PBEsol on HSE06 geometries predicts that the (Hf_Al–V_Al) defect complex in AlN (charge +1, spin 3/2, about Cs symmetry, nucleus: Al with 4 N at 1.87 to 1.89 Å, 1.89 Å from the atom with the most spin, mean of 2 alike) (remark: the ground state is unsure) has a ²⁷Al quadrupolar coupling constant of 3.59 MHz and a ∫(ρ↑ − ρ↓) dV over the atom's Voronoi cell of 0.005 electrons.